Computed values

Compound	Symmetry	System	Method	Remark	Substitution energy [eV]
tetragonal MgCu2SiTe4	I-42m	Ge on the Si site, 1-in-4 replacement	HSE06	doubtful: it includes the strain energy of another functional's geometry	0.08
WMn2Si	Fm-3m	Nb substituting for W, 1 in 8	r²SCAN+SOC	doubtful: it includes the strain energy of another functional's geometry	-0.42
trigonal Ga3Al2BAs6	P3m1	Si on the Al site (site 1 of 2), 1-in-6 replacement	HSE06	doubtful: it includes the strain energy of another functional's geometry	2.12
cubic Cr23C6	Fm-3m	Fe on the Cr site (12-fold site), 1-in-23 replacement	MACE-MPA-0 (machine-learned potential)	-	0.10
monoclinic Mg2Pb3S5	C2/m	Bi on the Mg site, 1-in-6 replacement	LDA	doubtful: it includes the strain energy of another functional's geometry	2.77
trigonal ordered InP0.5As0.5	P3m1	Si on the P site (site 3 of 4), 1-in-12 replacement	AM05	doubtful: it includes the strain energy of another functional's geometry	1.55
triclinic Ga3Al3PAs5	P1	S on the As site (site 2 of 5), 1-in-10 replacement	AM05	doubtful: it includes the strain energy of another functional's geometry	0.19
monoclinic Nb6CP2	C2/m	vanadium on the Nb site (14-fold site), 1-in-18 replacement	PBEsol	-	0.53
MgLaRhSi2	I-4m2	Sb substituting for Si, 1 in 10	PBEsol	-	-0.02
1T-silicon ditelluride	-	Sb on the Te site, 1-in-36 replacement	mBEEF	doubtful: it includes the strain energy of another functional's geometry	0.90
rhombohedral Fe5Co2Ni	R3m	Mn on the Fe site (site 2 of 5), 1-in-20 replacement	r2SCAN	-	-0.09
rhombohedral La2Rh3Zn	R-3m	Al on the Zn site, 1-in-4 replacement	HSE06	-	-1.20
trigonal ordered In0.25Ga0.75Se0.875S0.125	P3m1	As on the Se site (site 3 of 7), 1-in-21 replacement	rVV10	-	1.27
rhombohedral tantalum disulfide (TaS2)	R-3m	Mg on the Ta site, 1-in-8 replacement	TM	doubtful: it includes the strain energy of another functional's geometry	0.61
monoclinic ZrAg5	C2/m	Au on the Ag site (next to 12 Ag), 1-in-30 replacement	r2SCAN	-	-0.16
Zr2InN MAX phase	-	P on the N site, 1-in-8 replacement	SCAN+rVV10	doubtful: it includes the strain energy of another functional's geometry	2.03
hexagonal Ta3AlC2	P63/mmc	Mo on the Ta site (3-fold site), 1-in-24 replacement	r2SCAN	-	0.91
cubic Nb3In	Pm-3n	Ir on the In site, 1-in-8 replacement	PBEsol	doubtful	-1.71
C15 TaCr2	-	Bi on the Ta site, 1-in-8 replacement	MS-PBEl	-	2.10
rhombohedral TiMo5Al2	R-3m	Ga on the Al site, 1-in-8 replacement	HSE06	doubtful: it includes the strain energy of another functional's geometry	0.22
trigonal Pt2Ge	P31m	Ru on the Pt site (11-fold site), 1-in-18 replacement	HSE06	doubtful: it includes the strain energy of another functional's geometry	1.32
LaPdCuZn	R3m	Al substituting for Zn, 1 in 8	PET-OMAD-S (machine-learned potential)	-	-0.49
cubic silver tetracyanoborate (AgBC4N4)	P-43m	Cl on the Ag site, 1-in-4 replacement	HSE06	doubtful: it includes the strain energy of another functional's geometry	2.38
triclinic cadmium pyroborate (Cd2B2O5)	P-1	Hg on the B site (site 1 of 2), 1-in-8 replacement	HSE06	-	8.20
fergusonite lanthanum niobate	C2/c	Ge on the Nb site, 1-in-4 replacement	SevenNet-l3i5 (machine-learned potential)	doubtful	4.86
monoclinic La4Au3Ag	Pm	Hf on the La site (site 4 of 4), 1-in-16 replacement	MACE-MPA-0 (machine-learned potential)	-	1.32
monoclinic ordered PbS0.375Se0.375Te0.25	Pm	Al on the Pb site (site 1 of 8), 1-in-16 replacement	PET-OMAD-S (machine-learned potential)	-	-0.07
monoclinic Cu2SnTe3	Cm	Zn on the Cu site, 1-in-10 replacement	HSE06	doubtful: it includes the strain energy of another functional's geometry	-0.03
tetragonal manganese mononitride (MnN)	I4/mmm	O on the N site, 1-in-16 replacement	PBEsol	-	-1.86
double perovskite Ca2CoTeO6	-	Sr on the Ca site, 1-in-8 replacement	HSE06	doubtful: it includes the strain energy of another functional's geometry	0.29
tetragonal Pt3Al	P4/mbm	Lu on the Pt site (site 2 of 3), 1-in-24 replacement	HSE06	-	-1.91
rhombohedral CaScS2	R-3m	Cd on the Ca site, 1-in-7 replacement	SevenNet-0 (machine-learned potential)	-	2.85